First-principles data

tin(II) chloride phosphate [Cmcm, No. 63] by r2SCAN+rVV10 → reaction energy for O2 evolution 6.58 eV per molecule, first-stage gravimetric O2 release capacity 17.4 %
RbK2NaRu2O8 [P21/c, No. 14] by r2SCAN meta-GGA (remark: the crystal is unstable) → reaction energy for O2 evolution 1.16 eV per molecule